Computed values

## InGaZnO4 in P2/m, Zn on Ga's site next to interstitial H, Ga and Zn ordered in rows, charge 0, Cs symmetry, local vibrational mode: the highest of 3, mainly a stretch of O-H
HSE06 at r2SCAN's lattice results
remark: rough, as the stretch pulls hard on its neighbours
harmonic wavenumber: 3648 cm-1

## decomposition of surface-bound SiH3OC(CH3)(CHC(CH3)(O)) to adsorbed acetylacetonate and adsorbed SiH3 on molybdenum (110), acac: acetylacetonate
harmonic transition-state theory on optB88-vdW//rev-vdW-DF2 results
remark: the same calculation in rev-vdW-DF2 missed its lab check on barriers; it probably has a faster way to split
base-10 logarithm of the per-site reverse rate constant in s⁻¹ at 300 °C and unit coverages: 4.3
log10 of the reactive sticking coefficient at 300 °C: 0.0

## the gas-phase dissociation AlF3(C2H4) → AlF2(C2H4) + F
CCSD(T)//ωB97X-D3(BJ) results
remark: not checked against measurements
bond dissociation energy (BDE) at 0 K: 6.37 eV

## elemental silicon, oxygen–carbon complex (O_i–C_i), total magnetic moment 1 μB for q = +1 and 0 μB for q = 0
HISS results
remark: such values missed their lab check
emission bandwidth at 0 K for electron capture by a center of charge +1: 0.18 eV
emission FWHM at 0 K for hole capture in charge state 0: 0.17 eV

## slab model of the tetragonal ZrO2 (001) surface (P42/nmc, free-standing, 8 cation layers), Miller indices based on a 3.6 × 3.6 × 5.2 Å unit cell, relaxed in-plane lattice constants, areas taken before relaxation, unpassivated
r2SCAN+rVV10 results
remark: not checked against measurements; the film left that phase as it relaxed, and what it became depends on the search
lower principal in-plane strain from the bulk's lattice (positive if tensile): -5.49 %
higher principal in-plane strain from the bulk's lattice (positive if tensile): 6.57 %
energy gained by relaxing the in-plane lattice: 69.6 meV per cation

## amorphous Ga2O3, O atom (neighbours Ga at 1.87 Å (which has 3 O), Ga at 1.87 Å (4 O), Ga at 1.94 Å (5 O); 2.42 Å from the defect) at an O vacancy (charge 0; the missing O was bonded to 3 Ga; nearest metals Ga at 1.3 Å, Ga at 1.7 Å, Ga at 3.0 Å, Ga at 3.2 Å and Ga at 3.3 Å), 1 eV broadening, energy scale calibrated to ZnO's measured peak
LAK with a full core hole on r2SCAN geometries results
remark: not checked against measurements; a learned potential made the glass; includes a lasting rearrangement of the glass
absolute height of the 1st of 4 peaks in the oxygen K-edge absorption spectrum: 1.04 Mb
peak absorption cross section at the oxygen K edge (2nd peak out of 4): 0.80 Mb
σ_abs at the 3rd of 4 O K-edge peaks: 0.76 Mb
O K-edge NEXAFS peak height (absolute cross section, 4th of 4 peaks): 0.48 Mb

## methylated a-SiO2 slab modeling SiOCH, bearing 2.8 Si-CH3 groups and 1.4 OH groups per nm², reaction O-H* + SiMe3(NMe2) → O-SiMe3* + HNMe2 (SiMe3(NMe2) = (dimethylamino)trimethylsilane), at a gas pressure of 10 Pa, in a 1.45 nm² simulation cell
transition-state theory on optB88-vdW//r2SCAN+rVV10 results
remark: r2SCAN+rVV10 missed its lab check on sticking probabilities; one patch of a glass that a learned potential made; the slab may have a lower form
log10(net TOF / s⁻¹) at 150 °C, without competing reactions: 2.0
log10(net TOF / s⁻¹) at 250 °C, without competing reactions: 1.2
log10(net TOF / s⁻¹) at 350 °C, without competing reactions: 0.7
log10(net TOF / s⁻¹) at 450 °C, without competing reactions: 0.3

## M-phase (P21/c) HfO2 (-111) film with 5 layers of metal ions and vacuum on both sides, each surface carrying 2 added H2O per 44 Å²
r2SCAN+rVV10 results
remark: the same calculation in HSE06 missed its lab check; sensitive to the arrangement of H; the k-mesh can miss a band edge
ionization energy from the bulk VBM averaged over both surfaces: 6.54 eV

## CH3C(C)CHC(C)CH2 adsorbed on Ru(10-15)
optB88-vdW//rev-vdW-DF2 results
remark: the same calculation in rev-vdW-DF2 missed its lab check
formation energy with CH4(g) and H2(g) as reference states: 4.55 eV

## reaction Ni(Cp)* → Ni* + (Cp)* on Ni/Si-terminated NiSi(111)
r2SCAN+rVV10//rev-vdW-DF2 results
remark: the same calculation in rev-vdW-DF2 missed its lab check
activation energy from the adsorbed reactant: 1.10 eV

## SiCl2F* → SiClF* + Cl* on the Si-terminated NbSi2(10-12) surface
optB88-vdW//rev-vdW-DF2 results
remark: the same calculation in rev-vdW-DF2 missed its lab check
activation energy from the adsorbed reactant: 0.16 eV

## e + BiOF → O + BiF+ + 2e (dissociative ionization, gas phase)
B2GP-PLYP-D3(BJ)//ωB97X-D3(BJ) results
remark: not checked against measurements
thermodynamic threshold energy at 0 K: 12.06 eV